Calculated properties

At the r2SCAN level, the point defect Va_Zr^{0} (next to 12 Co and 4 Zr) in NiCo8Zr3 (space group Cm) (36-atom cell, from the pure elements) shows an energy of formation of 2.10 eV.
At the HSE06 level, FeMnSi (space group P-62m) (remark: doubtful: it includes the strain energy of another functional's geometry) shows a ΔEf of -0.10 eV atom⁻¹.
At the HISS level, the point defect Bi_Ge in YGeS (space group I4/mmm) (1 in 10) shows a density of states N(E) averaged over approximately EF ± 0.4 eV of 0.253 states/eV per atom.
According to HSE06, Al3GaInSb5 (space group Cm) has a theoretical largest energy gap near the Fermi level of 1.379 eV and a theoretical E_gap (HOMO-LUMO) of 1.379 eV.
According to r2SCAN, a (101)-oriented surface of Al5Ni2RuTi2 (space group P4/mmm) (8.6 Å film) has a mean NN distance of 2.531 Å, a geometric slab thickness excluding atomic radii of 8.089 Å and a minimum distance between any two atoms of 2.369 Å.
According to HSE12, the (001) surface of LaCoAl (space group P21/c) (10.1 Å film) has a theoretical energy gap of 0.00 eV.
At the HSE06 level, a (11-20)-oriented surface of NiPdPtFe (space group R3m) (6.7 Å film) shows a theoretical energy gap of 0.00 eV.
At the r2SCAN level, Al3CuRu2 (space group P4/mmm) shows a density of states N(E) averaged over approximately EF ± 0.4 eV of 0.345 states/eV per atom.
At the HSE06 level, TiHf2SiC4 (space group P3m1) shows a ΔEf of -0.20 eV atom⁻¹.
According to r2SCAN, the point defect Va_Sb^{0} in SnGaAu4Sb2 (space group I4/mmm) (32-atom cell) has a density of states N(E) averaged over approximately EF ± 0.4 eV of 0.422 states/eV per atom.
According to r2SCAN, GaAl3Pd10Mg2 (space group Amm2) has a density ρ of 8.885 g/cc, a mean NN distance of 2.626 Å, a lattice parameter a of 5.785 Å, a cell length b of 5.790 Å, a unit-cell parameter c of 14.10 Å and a mean interatomic distance between aluminum and its 12 nearest neighbouring atoms of 2.680 Å.
At the r2SCAN level, the point defect Va_Na^{0} in BiHgBaNa (space group F-43m) (32-atom cell) shows an average outward relaxation of the first-neighbor shell around the defect of 0.037 Å and a maximum host-atom displacement Δr_max of 0.070 Å.
At the HISS level, a (11-20) film of PdSe2 (palladium diselenide) (about 8 Å thick) shows a vacuum work function of 5.01 eV.
At the vdW-DF2 level, a (11-20)-oriented surface of NiPdCo2 (space group P-6m2) (7.7 Å film) shows a vacuum work function of 4.57 eV.
According to r²SCAN+rVV10, Os substituting for Ru in V2Ru (space group I4/mmm) (1 in 9) has an energy of substitution of -0.13 eV.
At the HSE06 level, the point defect Te_Br in TlCsBr2 (space group R-3m) (1 in 14) shows a theoretical largest energy gap near the Fermi level of 2.481 eV, a theoretical E_gap (HOMO-LUMO) of 0.680 eV, a net spin magnetic moment per cell of 1 Bohr magnetons and a largest on-site spin moment of 0.491 Bohr magnetons.
At the r2SCAN level, the point defect Co_Ru in Ga3Ru2Mg3 (space group P-62m) (1 in 6) shows an energy of substitution of 0.76 eV.
At the r2SCAN level, a (100) film of Ba2Ag (about 12 Å thick, with Cu for the outermost Ag) shows a density of states N(E) averaged over approximately EF ± 0.2 eV of 0.913 states/eV per atom.
According to HSE06, the point defect Bi_Si in V6SiC3 (space group P21/m) (1 in 4) has a density of states N(E) averaged over approximately EF ± 0.4 eV of 0.467 states/eV per atom.
According to vdW-DF-cx, AlZn2AgSe4 (space group I-42m) has a theoretical energy gap of 1.20 eV.
At the HSEsol level, Ni5FeMn4 (space group C2/m) shows a theoretical energy gap of 0.00 eV.
At the BLYP level, a (110)-oriented surface of Au2MnMg (space group P4/mmm) (11.3 Å film) shows a vacuum work function of 3.54 eV.
At the PBEsol level, AuBa2P (space group Fm-3m) shows a harmonic mean of the directional hole effective masses of 0.214 m_0, a Hill-averaged shear modulus GH of 24.94 GPa, a VRH-averaged elastic modulus E of 62.86 GPa, an elastic stiffness c11 of 83.79 GPa and an elastic stiffness c12 of 23.67 GPa.
According to MS-PBEl, a (110)-oriented surface of SnTe3 (space group P4/mmm) (9.4 Å film) has a theoretical energy gap of 0.00 eV.